According to CCSD(T)//ωB97X-D3(BJ), the gas-phase dissociative electron attachment e⁻ + ZrCl3(OAc) → ZrCl2(OAc)⁻ + Cl (remark: not checked against measurements; a ground state's spin is unsure) has a thermochemical onset at 0 K of 3.71 eV.
According to CCSD(T)//ωB97X-D3(BJ), the gas-phase dissociative ionization e⁻ + Pt(CO)2(NCMe) → Pt(CO)(NCMe)⁺ + CO + 2 e⁻ (NCMe: acetonitrile) (remark: not checked against measurements) has a thermochemical onset at 0 K of 8.49 eV.
At the ωB97M-V//ωB97X-D3(BJ) level, the gas-phase dissociative electron attachment e⁻ + YCl2(OtBu) → YCl(OtBu)⁻ + Cl (remark: not checked against measurements) shows a thermochemical onset at 0 K of 4.22 eV.
According to CCSD(T)//ωB97X-D3(BJ), the gas-phase dissociative electron attachment e⁻ + SnHEt3 → SnEt3⁻ + H (remark: not checked against measurements) has a thermochemical onset at 0 K of 1.55 eV.
According to CCSD(T)//ωB97X-D3(BJ), the electron-induced heterolytic dissociation Pt(CO)₃(PH₃) → Pt(CO)₂(PH₃)⁻ + CO⁺ in the gas phase (remark: not checked against measurements) has a thermochemical onset at 0 K of 13.92 eV.
According to B2GP-PLYP-D3(BJ)//ωB97X-D3(BJ), the gas-phase dissociative electron attachment e⁻ + TiF4(NCMe) → TiF3(NCMe)⁻ (rearranged) + F (NCMe: acetonitrile) (remark: not checked against measurements) has a thermochemical onset at 0 K of 3.40 eV.
According to B2GP-PLYP-D3(BJ)//ωB97X-D3(BJ), the electron-induced fragmentation of TaCl₄(Me-amd) vapor into TaCl₄ + Me-amd⁺ (rearranged) + 2 e⁻ (Me-amd: N,N'-dimethylacetamidinato) (remark: not checked against measurements) has a thermochemical onset at 0 K of 12.52 eV.
According to ωB97M-V//ωB97X-D3(BJ), the gas-phase dissociative electron attachment e⁻ + VCl3(NHtBu) → VCl3 + NHtBu⁻ (remark: not checked against measurements) has a thermochemical onset at 0 K of 2.02 eV.
At the CCSD(T)//ωB97X-D3(BJ) level, the gas-phase dissociative electron attachment e⁻ + Zr(NMe2)2 → Zr(NMe2)⁻ + NMe2 (remark: not checked against measurements; a ground state's spin is unsure) shows a thermochemical onset at 0 K of 3.42 eV.
According to ωB97M-V//ωB97X-D3(BJ), the gas-phase ion-pair formation e⁻ + SnH2(NMe2) → SnH2⁻ + NMe2⁺ (rearranged) + e⁻ (remark: not checked against measurements) has a thermochemical onset at 0 K of 6.17 eV.
According to CCSD(T)//ωB97X-D3(BJ), the gas-phase dissociative ionization e⁻ + Se(NH2)(OtBu) → Se(OtBu)⁺ + NH2 + 2 e⁻ (remark: not checked against measurements) has a thermochemical onset at 0 K of 10.81 eV.
According to r2SCAN-D4//ωB97X-D3(BJ), the gas-phase dissociative ionization e⁻ + W(CO)4(PMe3) → W(CO)3(PMe3) + CO⁺ + 2 e⁻ (remark: not checked against measurements) has a thermochemical onset at 0 K of 16.01 eV.
According to B2GP-PLYP-D3(BJ)//ωB97X-D3(BJ), the gas-phase dissociative ionization e⁻ + Hf(SiCl3)(NMe2)3 → Hf(SiCl3)(NMe2)2⁺ (rearranged) + NMe2 + 2 e⁻ (remark: not checked against measurements) has a thermochemical onset at 0 K of 9.46 eV.
According to PBE0-D3(BJ)//ωB97X-D3(BJ), the gas-phase dissociative ionization e⁻ + ZnH(SMe) → ZnH + SMe⁺ (rearranged) + 2 e⁻ (remark: not checked against measurements) has a thermochemical onset at 0 K of 11.27 eV.
According to ωB97M-V//ωB97X-D3(BJ), the gas-phase dissociative ionization e⁻ + SbMe2(NiPr2) → SbMe2 + NiPr2⁺ (rearranged) + 2 e⁻ (remark: not checked against measurements) has a thermochemical onset at 0 K of 6.79 eV.
At the ωB97M-V//ωB97X-D3(BJ) level, the gas-phase dissociative ionization e⁻ + Ni(vtms)(CO)3 → Ni(vtms)(CO)2 + CO⁺ + 2 e⁻ (vtms: vinyltrimethylsilane) (remark: not checked against measurements) shows a thermochemical onset at 0 K of 14.77 eV.
According to B2GP-PLYP-D3(BJ)//ωB97X-D3(BJ), the gas-phase ion-pair formation e⁻ + Hf(SiCl3)(NMe2)3 → Hf(SiCl3)(NMe2)2⁺ (rearranged) + NMe2⁻ + e⁻ (remark: not checked against measurements) has a thermochemical onset at 0 K of 9.00 eV.
At the r2SCAN-D4//ωB97X-D3(BJ) level, dissociative electron attachment to gas-phase Co(OAc)₃ forming OAc⁻ and Co(OAc)₂ (remark: not checked against measurements) shows a thermochemical onset at 0 K of -0.20 eV.
According to CCSD(T)//ωB97X-D3(BJ), the gas-phase ion-pair formation e⁻ + ReOF4 → ReOF3⁺ + F⁻ + e⁻ (remark: not checked against measurements; some of this molecule's thresholds have a large triples correction) has a thermochemical onset at 0 K of 11.02 eV.
According to ωB97M-V//ωB97X-D3(BJ), the gas-phase dissociative ionization e⁻ + MgCl(NEtMe) → MgCl⁺ + NEtMe + 2 e⁻ (remark: not checked against measurements) has a thermochemical onset at 0 K of 10.59 eV.
According to CCSD(T)//ωB97X-D3(BJ), the gas-phase dissociative ionization e⁻ + BCl2(OPh) → BCl(OPh)⁺ + Cl + 2 e⁻ (remark: not checked against measurements) has a thermochemical onset at 0 K of 11.69 eV.
At the CCSD(T)//ωB97X-D3(BJ) level, the gas-phase ion-pair formation e⁻ + GeMe3(NCO) → GeMe3⁺ + NCO⁻ + e⁻ (remark: not checked against measurements) shows a thermochemical onset at 0 K of 7.37 eV.
At the PBE0-D3(BJ)//ωB97X-D3(BJ) level, the gas-phase ion-pair formation e⁻ + Ti(OMe)3(OSiMe3) → Ti(OMe)3⁺ + OSiMe3⁻ + e⁻ (remark: not checked against measurements) shows a thermochemical onset at 0 K of 8.56 eV.
According to B2GP-PLYP-D3(BJ)//ωB97X-D3(BJ), the gas-phase dissociative electron attachment e⁻ + Mg(NH2)(NHtBu) → Mg(NHtBu) + NH2⁻ (remark: not checked against measurements) has a thermochemical onset at 0 K of 2.91 eV.